Computed values

Within HISS, C(Si)[0] in Sc₂Mn₂CSi₂ [I4/mmm] (35 atoms per supercell) is found to have an electronic density of states near the Fermi level (within about 0.4 eV) of 0.227 states/eV per atom, a DOS spin polarization near EF of 53.06 %, a net spin magnetic moment per cell of 40.03 μB and a largest single-site spin moment (m_max) of 3.378 μB.
Within r2SCAN+SOC, Rh substituting for Sn (6-fold site) in Pt2Sn3 [P63/mmc] (16.7% Rh) is found to have an electronic density of states near the Fermi level (within about 0.4 eV) of 0.464 states/eV per atom.
Within r²SCAN, Te(B) (site 2 of 3) in yttrium tetraboride [P4/mbm] (1 in every 32 substituted) is found to have an electronic density of states near the Fermi level (within about 0.4 eV) of 0.136 states/eV per atom.
Within r²SCAN, Y(Ag) in L12 Pt₃Ag (12.5% Y-doped) is found to have an electronic density of states near the Fermi level (within about 0.4 eV) of 0.825 states/eV per atom.
MoPt₃ [P6₃/mmc] was studied in LDA (VWN), where its electronic density of states near the Fermi level (within about 0.4 eV) equals 0.827 states/eV per atom.
Within HISS, Zr5Zn2Sn [Fmmm] is found to have an electronic density of states near the Fermi level (within about 0.4 eV) of 1.043 states/eV per atom.
Within r2SCAN+rVV10+SOC, Te(Se) (site 1 of 3) in TaSn₂S₃Se₃ [P3m1] (1 in every 12 substituted) is found to have an electronic density of states near the Fermi level (within about 0.4 eV) of 0.258 states/eV per atom.
La4Ru4SnGeSi2 [I4mm] was studied in DFT-LDA, where its electronic density of states near the Fermi level (within about 0.4 eV) equals 0.721 states/eV per atom.
Hf(Nb) in 2H-niobium(IV) selenide [P6₃/mmc] (1 in every 8 substituted) was studied in rVV10 (remark: doubtful: the cells may differ in a second way, such as a distortion that only some of them made, so their differences needn't come from the stated change), where its electronic density of states near the Fermi level (within about 0.4 eV) equals 0.691 states/eV per atom.
Ca₂Pt₇ZnP₃ [I-4m2] was studied in GGA-PBEsol, where its electronic density of states near the Fermi level (within about 0.4 eV) equals 0.325 states/eV per atom.
Nb₂Ir₉Rh [P4/mmm] was studied in HSE, where its electronic density of states near the Fermi level (within about 0.4 eV) equals 0.569 states/eV per atom, its VRH shear modulus G equals 226.3 GPa, its modulus of elasticity (Hill average) equals 560.4 GPa, its C11 equals 593.6 GPa, its C12 equals 237.0 GPa and its C13 equals 235.9 GPa.
Within r2SCAN+D3(BJ), V(Si)[0] in Y₂Rh₃Si [R-3m] (24 atoms per supercell) is found to have an electronic density of states near the Fermi level (within about 0.4 eV) of 0.473 states/eV per atom.
Within BEEF-vdW, Zn(Cu) in Pd₆CuAs [C2/m] (1 in every 4 substituted) is found to have an electronic density of states near the Fermi level (within about 0.4 eV) of 0.691 states/eV per atom.
V(Zr)[0] in Hf₂Zr₂Co₂In₅ [P2/m] (33 atoms per supercell) was studied in HISS, where its electronic density of states near the Fermi level (within about 0.4 eV) equals 0.389 states/eV per atom.
V(C)[0] in Ti₂VC [P6₃/mmc] (32 atoms per supercell) was studied in r²SCAN (remark: doubtful: the cells may differ in a second way, such as a distortion that only some of them made, so their differences needn't come from the stated change), where its electronic density of states near the Fermi level (within about 0.4 eV) equals 0.949 states/eV per atom.
Within rMS-RPBEl, Ta₆VMo₅C₂N₆ [Cm] (far configuration) is found to have an electronic density of states near the Fermi level (within about 0.4 eV) of 0.429 states/eV per atom.